Computed values

According to HSE06+D3(BJ), P₄SeO₇ (P-1) (at 8 GPa) has a calculated direct gap E_g,dir of 3.886 eV.
In experiments on unstrained BiOBr (P4/nmm), the smallest direct gap is 3.0 eV (293 K, optical absorption). At the evGW0@r2SCAN level, tetragonal BiOBr (P4/nmm) (-4.5% biaxial strain in the (001) plane, other dimensions held) shows a calculated direct gap E_g,dir of 4.529 eV and a median optical excitation energy of 7.632 eV.
According to evGW@r2SCAN, MoNb₂O₈ (Cmm2) has a calculated direct gap E_g,dir of 3.454 eV.
At the PBEsol level, CuLiPb₂S₂F₂ (P-4m2) (-2.4% biaxial strain in the (001) plane) shows a calculated direct gap E_g,dir of 1.436 eV.
According to evGW@r2SCAN, PtSn₄S₁₀ (C2/m) has a calculated direct gap E_g,dir of 2.670 eV.
At the HLE16 level, Cs₃SbO₄ (Imm2) shows a calculated direct gap E_g,dir of 3.928 eV.
At the rev-vdW-DF2 level, ordered Sn₀.₅Ge₁.₅O₃ (R3) shows a calculated direct gap E_g,dir of 3.179 eV.
According to LC-ωPBE, Ta₂Ba₄O₉ (P6₃/m) has a calculated direct gap E_g,dir of 11.06 eV.